Calculated properties

Sr₆PbFe₄O₁₀Br₄Cl₂ (Pmm2) | r2SCAN+U | formation energy -2.30 eV/atom
RbErMgCl₆ (P312) | r2SCAN+rVV10 | formation energy -2.47 eV/atom
CsBa₂SiO₄F (I4/mcm) | r2SCAN | formation energy -3.12 eV/atom
RbCoTe₂ (P-3m1) | r2SCAN | formation energy -0.46 eV/atom
BaBi₃ (C2/m) | r2SCAN+rVV10 | formation energy -0.59 eV/atom
Ag₂NiGa₂Te₅ (C2) | r2SCANh | formation energy -0.33 eV/atom
CaZn₂Ti₂Nb₂O₁₂ (R-3) | HSE06 | formation energy -2.72 eV/atom
Li3Pd2CuH9 (P4/mmm) | r2SCAN | formation energy -0.23 eV/atom
GeIr₂Te₃ (P2₁) | r2SCAN+rVV10 | formation energy -0.37 eV/atom
Na₂AgPS₄ (P2₁) | r2SCAN | formation energy -0.76 eV/atom
Ca₄Pb₂Bi (I-42d) | PBEsol | formation energy -0.59 eV/atom
Cu₂BeRe₆Te₃S₈ (C2/c) | r2SCAN | formation energy -0.46 eV/atom